Simulation summary

We ran PBE on the (110) face of Na2S (Fm-3m) (d_slab = 11.3 Å) (remark: doubtful: it includes the strain energy of another functional's geometry) and found that its specific surface energy is 0.4 J/m^2.

When a 2D form of 3R-MoSe2 (4-layer stack) is calculated with PBE+D3(BJ), the directional harmonic mean hole mass ⟨1/m_h*⟩⁻¹ is 0.878 mₑ.

When BeCdHg2Zn4Se4Te4 (Fmm2) is calculated with PBE (remark: doubtful), the directional harmonic mean hole mass ⟨1/m_h*⟩⁻¹ is 0.154 mₑ.

When N-site Se (site 5 of 6) in GaAl5N6 (P3m1) (1 in every 24 substituted) is calculated with PBE+D4 (remark: doubtful: it includes the strain energy of another functional's geometry), the energy of substitution is 4.6 eV.

We ran HSE03 on Mg2CdZnS2O2 (Pm) and found that its computed E_gap is 2.3 eV.

When a (001)-cut slab of Cu (thickness: approx. 11 Å) is calculated with LDA (remark: doubtful), the electronic density of states near the Fermi level (within about 0.2 eV) is 0.292 states/eV per atom.

When a neutral Ni vacancy in Ni2In3 (P-3m1) (30-atom cell) is calculated with PBE, the electronic density of states near the Fermi level (within about 0.4 eV) is 0.365 states/eV per atom.

When the (001) face of tetragonal GeO2 (d_slab = 5.8 Å) is calculated with PBE, the mean NN distance is 1.819 Å, the slab thickness between the outermost nuclei is 6.360 Å and the minimum atomic pair distance r_min is 1.819 Å.

We ran PBEsol on MgZnSe2 (P3m1) and found that its C13 is 37.14 GPa, its C33 is 96.30 GPa and its C44 is 15.45 GPa.

Experiment gives MoN (phase not stated) a work function of 5.33 eV (capacitor top electrode material). When the (10-10) surface of MoN (P63/mmc) (4.9 Å film) is calculated with PBEsol, the E_vac − E_F is 4.6 eV.

When HfZrSe2Te2 (P2/m) is calculated with r²SCAN+D3(BJ), the formation energy is -1.3 eV/atom.

We ran PBEsol on the (11-20) face of NiFe (P-6m2) (d_slab = 7.4 Å) and found that its mean NN distance is 2.421 Å, its slab thickness between the outermost nuclei is 6.159 Å and its minimum atomic pair distance r_min is 2.408 Å.

When Ti3Co2Si3 (Cmcm) is calculated with RPBE, the electronic density of states near the Fermi level (within about 0.4 eV) is 0.808 states/eV per atom.

We ran rev-vdW-DF2 on Ge2SeS (Pmc21) and found that its lattice constant a is 3.790 Å, its lattice parameter b is 4.353 Å, its unit-cell edge length c is 10.82 Å, its ρ_calc is 4.769 g/cc, its mean NN distance is 2.486 Å and its avg. interlayer spacing is 5.409 Å.

When the (001) face of TaW2Si6 (Fmmm) (d_slab = 6.9 Å) is calculated with LDA, the electronic density of states near the Fermi level (within about 0.2 eV) is 0.554 states/eV per atom.

We ran PBE on the (010) face of In4GaAs5 (Imm2) (d_slab = 10.8 Å) and found that its mean NN distance is 2.602 Å, its slab thickness between the outermost nuclei is 9.161 Å and its minimum atomic pair distance r_min is 2.505 Å.

When Nb-site Hf in 211 MAX phase Nb2AlC (1 in every 16 substituted) is calculated with PBE, the electronic density of states near the Fermi level (within about 0.4 eV) is 0.370 states/eV per atom.

We ran PBE on a neutral Y vacancy (site 2 of 2) in Y2Sc2InN5 (Cm) (30-atom cell, μ_i = μ_i(pure element)) (remark: doubtful: it includes the strain energy of another functional's geometry) and found that its defect formation energy is 8.3 eV.

We ran PW91 on the (100) face of Na5Cl3I2 (C2/m) (d_slab = 12.3 Å) and found that its specific surface energy is 0.3 J/m^2.

When the (100) face of MgFeF4 (Cmmm) (d_slab = 6.7 Å) is calculated with r2SCAN, the ionization energy is 5.4 eV.

We ran HSE06+D3(BJ)-ATM on the (010) surface of BiSb3SeTe5 (Cm) (6.4 Å film) and found that its E_vac − E_F is 4.7 eV.

We ran SevenNet-l3i5 (machine-learned potential) on the (101) face of Ni2TlS2 (I4/mmm) (d_slab = 10.7 Å) and found that its specific surface energy is 0.2 J/m^2.

When Mg3ZnIn2 (Amm2) is calculated with PBE+D3, the electronic density of states near the Fermi level (within about 0.4 eV) is 0.372 states/eV per atom.

We ran PBE on the (110) face of CrB4 (Immm) (d_slab = 4.9 Å) (remark: doubtful) and found that its electronic density of states near the Fermi level (within about 0.2 eV) is 0.510 states/eV per atom.